DFT results

At the HSE06//r2SCAN+rVV10 level, hydroxylated m-HfO2 (001) surface, bridging OH density 7.6 nm⁻², following replacement of 1.9 OH nm⁻² by F (1.05 nm² surface cell) shows a vacuum level shift relative to the unmodified surface, referenced to the electrostatic potential deep in the slab of 0.35 eV.